Simulation summary

r2SCAN+rVV10 run on bare (100) face of TiN, reaction Mo(NMe2)4 → C8H23MoN4* + H* (by C-H scission, on the surface's metal atoms; Mo(NMe2)4 = tetrakis(dimethylamido)molybdenum) at a full inhibitor layer of aniline (bound by aniline → C6H6N* + ½ H2; 4.5 per nm²), less one molecule per cell,, 1.78 nm² cell (remark: not checked against measurements; from a constrained structure, not a true saddle) finished: ETS relative to the separated reactants = 0.96 eV, activation barrier relative to the adsorbed state = 1.73 eV, shift of the transition-state energy by the inhibitor, inhibited less uninhibited surface, each at its best site = 3.92 eV